Calculated properties

1. low-cristobalite SiO2(101) (single-silanol coverage: 4.9 nm⁻²), band of the bend of OH bonded to Si (mixed with the bend of OH bonded to Hf and Si; Si-O stretch of OH bonded to Si; the 2nd highest in wavenumber of 3 such; one mode per cell) at the reacting site after the step O-H* + Hf(OMe)4 → O-Hf(OMe)3* + MeOH, computational cell 1.6 nm² in area: r²SCAN+rVV10 (remark: the product may have lower forms) proportion of the band due to the named motion 29 %
2. a-In–Ga–Zn–O with cation ratio In:Ga:Zn = 1:3:2, O atom (bonded to 3 Ga; 3.49 Å from the defect) at an O vacancy holding two H (charge +2; as one H on metal and a hydroxyl; the missing O was bonded to 2 In, 1 Ga and 1 Zn; nearest metals Ga at 1.7 Å, In at 2.2 Å, Zn at 2.6 Å, In at 2.7 Å and Ga at 3.7 Å): r²SCAN (remark: not checked against measurements; a learned potential made the glass; without the cell's charged background, about 0.2 eV higher per unit of positive charge; with the core hole its sign may differ) initial-state O 1s core-level shift (CLS) from the mean O binding energy in the defect-free film -0.33 eV, defect-induced initial-state shift in the O 1s binding energy of the same atom 0.42 eV
3. a-In–Ga–Zn–O with cation ratio In:Ga:Zn = 3:1:1, O atom (neighbours Zn at 1.94 Å (which has 4 O), In at 2.01 Å (5 O), In at 2.10 Å (6 O), Zn at 2.19 Å (4 O); 2.2 Å from the defect) at an O vacancy (charge +2; the missing O was bonded to 2 In, 1 Ga and 1 Zn; nearest metals Zn at 2.1 Å, In at 2.4 Å, Ga at 2.5 Å, In at 2.7 Å and Zn at 3.3 Å), broadening of 1 eV, energy axis shifted so the ZnO peak matches experiment: LAK with a full core hole on r²SCAN geometries (remark: such values missed their lab check; a learned potential made the glass; includes a lasting rearrangement of the glass) oxygen K-edge XAS onset (0.25 Mb cross-section threshold) 531.65 eV, normalized first moment of the O K-edge XAS spectrum over 528–548 eV 538.64 eV, photon energy of the 1st of 4 absorption maxima at the oxygen K edge 533.6 eV, energy of the 2nd of 4 maxima in the oxygen K-edge X-ray absorption spectrum 536.0 eV, O K-edge XANES peak position (peak 3 of 4) 540.4 eV, position of the 4th of 4 absorption peaks at the O K edge 545.1 eV
4. gas-phase abstraction reaction of AlF3 with CH3 to give AlF2 and CH3F: ωB97X-D3(BJ) Al–F interatomic distance for the bond that reacts in the first reactant 1.64 Å, MBO(Al–F) for the reacting bond in the first reactant 1.15, Hirshfeld charge of Al in the first reactant 0.86 e
5. silicon, O–N defect pair (O_i–N_i), most stable geometry for each charge state: DD-r²SCAN Ω_rel for q = +1 with EF at the valence-band maximum 13.1 Å3, defect relaxation volume in charge state +1 at EF = E_CBM 10.4 Å3, min. slope of formation energy vs. (001) biaxial tensile strain across orientational variants of the defect, q = +1, EF = VBM -199 meV/%, (dE_f/dε_∥)_max over orientations, (001) biaxial strain, tension positive, q = +1, EF = E_VBM 90 meV/%, dE_f/dε for uniaxial stress ∥ [110] (ε > 0 in tension, q = +1, EF = E_VBM, min. over orientations) -143 meV/%, max. dE_f/dε over orientations (uniaxial stress ∥ [110], tensile ε > 0, q = +1, EF = E_VBM) 92 meV/%
6. decomposition of adsorbed COH to adsorbed OH and adsorbed atomic carbon over the Ni-terminated (100) surface of δ-Ni2Si (lattice constants b < a < c): rev-vdW-DF2 (remark: not checked against measurements) surface reaction energy ΔE, each adsorbate in its own cell -0.39 eV
7. amorphous In-Ga-Zn oxide (In:Ga:Zn = 1:3:6), O atom (bonded to 2 Ga and 1 Zn; 3.42 Å from the defect) at interstitial H (charge -1; as H on metal; nearest metals Ga at 1.6 Å, Zn at 1.9 Å, Ga at 2.5 Å, Zn at 3.2 Å and Zn at 3.5 Å): HSE06 on r²SCAN geometries (remark: such values missed their lab check; a learned potential made the glass; usually not the lowest form at this charge) ¹⁷O quadrupolar coupling constant C_Q 5.37 MHz
8. interstitial molecular H2 in low-density amorphous InGaZnO4 (ρ = 5.53 g/cm³), mean over near-void sites: HSE06 (relaxed in HSE06) (remark: a learned potential made the glass; not checked against measurements) minimum energy barrier for one H2 hop to another site at charge 0 0.60 eV, lowest single-step barrier for H2 → M–H + OH (q = 0) 0.71 eV
9. O-doped wurtzite Al0.67Sc0.33N with O on 12.5% of anion sites and charge-compensating vacancies on 4.17% of cation sites, zero stress, single Al30Sc16N42O6 SQS, homogeneous polarization switching via the nonpolar h-BN-like phase: PBEsol (remark: the same calculation in r2SCAN+rVV10 missed its lab check; real films switch at far lower fields) intrinsic coercive field from the maximum slope of the switching path, forward 9.8 MV/cm, Ec,int from the path's maximum slope, backward direction 9.5 MV/cm
10. hydrogen-terminated Si(001)-2×1 surface with one carbon atom just beneath the reaction site, reaction PH3(g) + H* → PH2* + H2(g) (exchange with a surface group; the two bonds swap partners) at a surface Si atom, slab model with a 2.36 nm² lateral cell: transition-state theory on HSE06-D3(BJ)//r²SCAN+rVV10 (remark: not checked against measurements) log10 of the gas-surface reaction rate in s⁻¹ per free site at a reactant gas pressure of 1 Torr and 400 °C -10.0, log10 of the gas-surface reaction rate in s⁻¹ per free site at a reactant gas pressure of 1 Torr and 600 °C -7.0, log10 of the gas-surface reaction rate in s⁻¹ per free site at a reactant gas pressure of 1 Torr and 800 °C -5.1, log10 of the gas-surface reaction rate in s⁻¹ per free site at a reactant gas pressure of 1 Torr and 1000 °C -3.7, log10 of the rate constant in s⁻¹ from the adsorbed state at 400 °C -2.6, log10 of the rate constant in s⁻¹ from the adsorbed state at 600 °C 0.6
11. clean Mo(110), C atom (in C2H5; bonded to 3 H and C, and to Mo of the surface; one of 2 alike) of the adsorbed product of the step ZnEt* → Zn* + Et* (earlier: ZnEt2 dissociates at its bond to Et), at a coverage of 0.89/nm²: r²SCAN+rVV10 (remark: the product may have lower forms) d_min(C–H) 1.09 Å, max. C-H bond distance 1.15 Å, d(C–C) 1.52 Å, interatomic distance of the C-Mo bond (adsorbate to substrate) 2.52 Å, height above the topmost non-hydrogen atom of the adsorbate-free surface 2.6 Å
12. gas-phase ion-pair formation e⁻ + Ru(cod)(CO)3 → Ru(CO)3⁻ + cod⁺ + e⁻, cod: 1,5-cyclooctadiene: r²SCAN-D4//ωB97X-D3(BJ) (remark: not checked against measurements) thermochemical reaction threshold ΔE(0 K) 8.76 eV